First-principles data

amorphous In-Zn oxide (In:Zn = 1:3), Zn atom (neighbours O at 2.00, 2.01 and 2.02 Å; H at 1.67 Å; nearest metal Zn at 2.80 Å; 1.67 Å from the defect) at interstitial H (charge -1; as H on metal; nearest metals Zn at 1.7 Å, Zn at 1.7 Å, Zn at 2.5 Å, Zn at 2.7 Å and Zn at 2.8 Å) | DFT-r2SCAN (remark: not checked against measurements; a learned potential made the glass; usually not the lowest form at this charge; without the cell's charged background, about 0.2 eV higher per unit of positive charge; with the core hole its sign may differ) | initial-state Zn 1s core-level binding energy shift relative to the Zn average in the defect-free film 0.34 eV | initial-state zinc 1s core-electron binding energy minus that of the same atom without the defect -0.25 eV
low-density a-InGaZnO4 (ρ = 4.75 g/cm³), Zn atom (bonded to 4 O; 3.30 Å from the defect) at an O vacancy holding one H (charge +1; as H on metal; the missing O was bonded to 2 In and 1 Ga; nearest metals Ga at 1.7 Å, In at 2.1 Å, Zn at 3.3 Å, In at 3.4 Å and In at 3.6 Å) | DFT-r2SCAN (remark: not checked against measurements; a learned potential made the glass; includes a lasting rearrangement of the glass; without the cell's charged background, about 0.2 eV higher per unit of positive charge; with the core hole its sign may differ) | initial-state Zn 1s core-level binding energy shift relative to the Zn average in the defect-free film -0.11 eV | initial-state zinc 1s core-electron binding energy minus that of the same atom without the defect 0.05 eV
amorphous In-Zn-O with In:Zn = 1:5, Zn atom (bonded to 4 O; 3.39 Å from the defect) at interstitial H (charge -1; as a hydroxyl; nearest metals In at 2.3 Å, Zn at 2.4 Å, Zn at 2.5 Å, Zn at 2.5 Å and Zn at 2.6 Å) | DFT-r2SCAN (remark: not checked against measurements; a learned potential made the glass; metals trap two of the electrons, and in HSE06 such forms are almost never as stable as charge +1; without the cell's charged background, about 0.2 eV higher per unit of positive charge; with the core hole its sign may differ) | initial-state Zn 1s core-level binding energy shift relative to the Zn average in the defect-free film -0.13 eV | initial-state zinc 1s core-electron binding energy minus that of the same atom without the defect -0.01 eV
amorphous oxide with a metal composition of In:Ga:Zn = 5:1:3, Zn atom (bonded to 3 O; to 4 O without the defect; 1.77 Å from the defect) at an O vacancy (charge 0; the missing O was bonded to 2 In and 2 Zn; nearest metals In at 1.4 Å, Zn at 1.8 Å, Zn at 2.6 Å, In at 2.6 Å and Zn at 3.1 Å) | DFT-r2SCAN (remark: not checked against measurements; a learned potential made the glass; with the core hole its sign may differ) | initial-state Zn 1s core-level binding energy shift relative to the Zn average in the defect-free film 0.39 eV | initial-state zinc 1s core-electron binding energy minus that of the same atom without the defect 0.78 eV
amorphous oxide with a metal composition of In:Ga:Zn = 1:3:2, Zn atom (neighbours O at 1.96, 2.00 and 2.03 Å; H at 1.66 Å; nearest metal Zn at 3.04 Å; 1.66 Å from the defect) at interstitial H (charge -1; as H on metal; nearest metals Zn at 1.7 Å, Zn at 1.7 Å, Ga at 2.8 Å, Ga at 3.0 Å and Ga at 3.4 Å) | DFT-r2SCAN (remark: not checked against measurements; a learned potential made the glass; usually not the lowest form at this charge; without the cell's charged background, about 0.2 eV higher per unit of positive charge; with the core hole its sign may differ) | initial-state Zn 1s core-level binding energy shift relative to the Zn average in the defect-free film 0.62 eV | initial-state zinc 1s core-electron binding energy minus that of the same atom without the defect 0.56 eV
amorphous oxide with a metal composition of In:Ga:Zn = 5:1:6, Zn atom (bonded to 4 O; to 5 O without the defect; 2.38 Å from the defect) at an O vacancy holding one H (charge +1; as H on metal; the missing O was bonded to 2 In and 2 Zn; nearest metals Zn at 2.0 Å, In at 2.3 Å, Zn at 2.4 Å, In at 2.5 Å and Zn at 2.9 Å) | DFT-r2SCAN (remark: not checked against measurements; a learned potential made the glass; without the cell's charged background, about 0.2 eV higher per unit of positive charge; with the core hole its sign may differ) | initial-state Zn 1s core-level binding energy shift relative to the Zn average in the defect-free film 0.44 eV | initial-state zinc 1s core-electron binding energy minus that of the same atom without the defect 0.73 eV
amorphous In-Ga-Zn oxide (In:Ga:Zn = 1:1:2), Zn atom (bonded to 3 O; to 4 O without the defect; 2.62 Å from the defect) at an O vacancy holding one H (charge -1; as H on metal; the missing O was bonded to 1 Ga and 2 Zn; nearest metals Ga at 1.8 Å, Zn at 2.0 Å, Zn at 2.6 Å, Zn at 3.2 Å and Zn at 3.7 Å) | DFT-r2SCAN (remark: not checked against measurements; a learned potential made the glass; it may ionize in a larger cell; metals trap two of the electrons, and in HSE06 such forms are almost never as stable as charge +1; includes a lasting rearrangement of the glass; without the cell's charged background, about 0.2 eV higher per unit of positive charge; with the core hole its sign may differ) | initial-state Zn 1s core-level binding energy shift relative to the Zn average in the defect-free film 0.68 eV | initial-state zinc 1s core-electron binding energy minus that of the same atom without the defect 1.22 eV
amorphous In-Zn-O with In:Zn = 1:1, Zn atom (bonded to 4 O; 3.16 Å from the defect) at interstitial H (charge -1; as a hydroxyl; nearest metals Zn at 2.5 Å, Zn at 2.6 Å, Zn at 2.7 Å, In at 2.8 Å and Zn at 3.0 Å) | DFT-r2SCAN (remark: not checked against measurements; a learned potential made the glass; it may ionize in a larger cell; metals trap two of the electrons, and in HSE06 such forms are almost never as stable as charge +1; includes a lasting rearrangement of the glass; without the cell's charged background, about 0.2 eV higher per unit of positive charge; with the core hole its sign may differ) | initial-state Zn 1s core-level binding energy shift relative to the Zn average in the defect-free film -0.18 eV | initial-state zinc 1s core-electron binding energy minus that of the same atom without the defect -0.19 eV
amorphous oxide with a metal composition of In:Ga:Zn = 1:1:4, Zn atom (bonded to 4 O; 2.99 Å from the defect) at an O vacancy (charge 0; the missing O was bonded to 2 In and 2 Zn; nearest metals In at 1.8 Å, In at 2.2 Å, Zn at 2.4 Å, Zn at 3.0 Å and Zn at 3.4 Å) | DFT-r2SCAN (remark: not checked against measurements; a learned potential made the glass; it may ionize in a larger cell; with the core hole its sign may differ) | initial-state Zn 1s core-level binding energy shift relative to the Zn average in the defect-free film 0.01 eV | initial-state zinc 1s core-electron binding energy minus that of the same atom without the defect -0.04 eV
amorphous oxide with a metal composition of In:Ga:Zn = 4:2:3, Zn atom (neighbours O at 1.91, 2.02, 2.14 and 2.22 Å; H at 1.76 Å; nearest metal Zn at 2.72 Å; 1.76 Å from the defect) at interstitial H (charge -1; as H on metal; nearest metals Zn at 1.8 Å, In at 1.9 Å, Zn at 3.0 Å, Zn at 3.1 Å and In at 3.2 Å) | DFT-r2SCAN (remark: not checked against measurements; a learned potential made the glass; usually not the lowest form at this charge; without the cell's charged background, about 0.2 eV higher per unit of positive charge; with the core hole its sign may differ) | initial-state Zn 1s core-level binding energy shift relative to the Zn average in the defect-free film -0.08 eV | initial-state zinc 1s core-electron binding energy minus that of the same atom without the defect -0.25 eV
amorphous In-Ga-Zn oxide (In:Ga:Zn = 1:3:6), Zn atom (bonded to 4 O and 1 H; to 5 O without the defect; 2.20 Å from the defect) at an O vacancy holding one H (charge -1; as H on metal; the missing O was bonded to 2 Ga and 2 Zn; nearest metals Ga at 1.8 Å, Ga at 2.2 Å, Zn at 2.4 Å, Zn at 2.6 Å and Zn at 2.9 Å) | DFT-r2SCAN (remark: not checked against measurements; a learned potential made the glass; metals trap two of the electrons, and in HSE06 such forms are almost never as stable as charge +1; without the cell's charged background, about 0.2 eV higher per unit of positive charge; with the core hole its sign may differ) | initial-state Zn 1s core-level binding energy shift relative to the Zn average in the defect-free film 0.63 eV | initial-state zinc 1s core-electron binding energy minus that of the same atom without the defect 0.36 eV
amorphous Ga-Zn-O with Ga:Zn = 1:5, Zn atom (bonded to 4 O; 3.27 Å from the defect) at interstitial H (charge -1; as H on metal; nearest metals Zn at 1.7 Å, Zn at 1.8 Å, Zn at 2.6 Å, Zn at 3.3 Å and Zn at 3.3 Å) | DFT-r2SCAN (remark: not checked against measurements; a learned potential made the glass; usually not the lowest form at this charge; without the cell's charged background, about 0.2 eV higher per unit of positive charge; with the core hole its sign may differ) | initial-state Zn 1s core-level binding energy shift relative to the Zn average in the defect-free film -0.07 eV | initial-state zinc 1s core-electron binding energy minus that of the same atom without the defect -0.03 eV
amorphous oxide with a metal composition of In:Ga:Zn = 2:2:1, Zn atom (bonded to 4 O; 2.95 Å from the defect) at interstitial H (charge -1; as a hydroxyl; nearest metals Zn at 2.5 Å, Ga at 2.5 Å, In at 2.8 Å, Zn at 2.8 Å and In at 3.0 Å) | DFT-r2SCAN (remark: not checked against measurements; a learned potential made the glass; metals trap two of the electrons, and in HSE06 such forms are almost never as stable as charge +1; without the cell's charged background, about 0.2 eV higher per unit of positive charge; with the core hole its sign may differ) | initial-state Zn 1s core-level binding energy shift relative to the Zn average in the defect-free film 0.09 eV | initial-state zinc 1s core-electron binding energy minus that of the same atom without the defect 0.10 eV
amorphous Ga-Zn-O with Ga:Zn = 1:1, Zn atom (bonded to 4 O; to 5 O without the defect; 3.95 Å from the defect) at interstitial H (charge -1; as a hydroxyl; nearest metals Ga at 2.4 Å, Zn at 2.4 Å, Zn at 2.7 Å, Zn at 3.1 Å and Zn at 3.2 Å) | DFT-r2SCAN (remark: not checked against measurements; a learned potential made the glass; metals trap two of the electrons, and in HSE06 such forms are almost never as stable as charge +1; includes a lasting rearrangement of the glass; without the cell's charged background, about 0.2 eV higher per unit of positive charge; with the core hole its sign may differ) | initial-state Zn 1s core-level binding energy shift relative to the Zn average in the defect-free film -0.06 eV | initial-state zinc 1s core-electron binding energy minus that of the same atom without the defect -0.01 eV
amorphous oxide with a metal composition of In:Ga:Zn = 2:1:2, Zn atom (neighbours O at 1.93, 1.97, 2.04 and 2.04 Å; nearest metal Zn at 2.97 Å; 3.81 Å from the defect) at an O vacancy (charge +2; the missing O was bonded to 2 Ga and 1 Zn; nearest metals Zn at 2.1 Å, Ga at 2.3 Å, Ga at 2.8 Å, Zn at 3.1 Å and In at 3.1 Å) | DFT-r2SCAN (remark: not checked against measurements; a learned potential made the glass; without the cell's charged background, about 0.2 eV higher per unit of positive charge; with the core hole its sign may differ) | initial-state Zn 1s core-level binding energy shift relative to the Zn average in the defect-free film -0.15 eV | initial-state zinc 1s core-electron binding energy minus that of the same atom without the defect -0.25 eV
amorphous In-Zn-O with In:Zn = 2:1, Zn atom (bonded to 4 O; 3.72 Å from the defect) at an O vacancy holding one H (charge -1; as H on metal; the missing O was bonded to 3 In and 1 Zn; nearest metals In at 1.8 Å, In at 2.0 Å, Zn at 2.1 Å, In at 3.2 Å and In at 3.4 Å) | DFT-r2SCAN (remark: not checked against measurements; a learned potential made the glass; it may ionize in a larger cell; metals trap two of the electrons, and in HSE06 such forms are almost never as stable as charge +1; includes a lasting rearrangement of the glass; without the cell's charged background, about 0.2 eV higher per unit of positive charge; with the core hole its sign may differ) | initial-state Zn 1s core-level binding energy shift relative to the Zn average in the defect-free film 0.26 eV | initial-state zinc 1s core-electron binding energy minus that of the same atom without the defect -0.01 eV
amorphous oxide with a metal composition of In:Ga:Zn = 3:1:2, Zn atom (bonded to 4 O; 3.95 Å from the defect) at an O vacancy holding one H (charge +1; as H on metal; the missing O was bonded to 1 In, 1 Ga and 2 Zn; nearest metals Zn at 2.0 Å, Zn at 2.0 Å, In at 2.5 Å, Ga at 2.9 Å and Ga at 3.2 Å) | DFT-r2SCAN (remark: not checked against measurements; a learned potential made the glass; without the cell's charged background, about 0.2 eV higher per unit of positive charge; with the core hole its sign may differ) | initial-state Zn 1s core-level binding energy shift relative to the Zn average in the defect-free film 0.18 eV | initial-state zinc 1s core-electron binding energy minus that of the same atom without the defect 0.03 eV
amorphous In-Zn oxide (In:Zn = 1:2), Zn atom (bonded to 4 O; 2.45 Å from the defect) at interstitial H (charge +1; as a hydroxyl; nearest metals Zn at 2.3 Å, Zn at 2.4 Å, In at 2.4 Å, Zn at 2.4 Å and In at 2.8 Å) | DFT-r2SCAN (remark: not checked against measurements; a learned potential made the glass; without the cell's charged background, about 0.2 eV higher per unit of positive charge; with the core hole its sign may differ) | initial-state Zn 1s core-level binding energy shift relative to the Zn average in the defect-free film 0.11 eV | initial-state zinc 1s core-electron binding energy minus that of the same atom without the defect 0.26 eV
amorphous oxide with a metal composition of In:Ga:Zn = 2:1:3, Zn atom (neighbours O at 1.90, 1.96, 1.99 and 2.02 Å; nearest metal Zn at 2.83 Å), quenched, defect-free, sample ID 2 | DFT-r2SCAN (remark: not checked against measurements; a learned potential made the glass) | initial-state Zn 1s core-level binding energy shift relative to the Zn average in the defect-free film 0.12 eV
amorphous oxide with a metal composition of In:Ga:Zn = 3:1:1, Zn atom (bonded to 5 O; 2.55 Å from the defect) at interstitial H (charge +1; as a hydroxyl; nearest metals Zn at 2.5 Å, In at 2.7 Å, Zn at 2.7 Å, In at 2.8 Å and Zn at 2.8 Å) | DFT-r2SCAN (remark: not checked against measurements; a learned potential made the glass; without the cell's charged background, about 0.2 eV higher per unit of positive charge; with the core hole its sign may differ) | initial-state Zn 1s core-level binding energy shift relative to the Zn average in the defect-free film -0.27 eV | initial-state zinc 1s core-electron binding energy minus that of the same atom without the defect 0.01 eV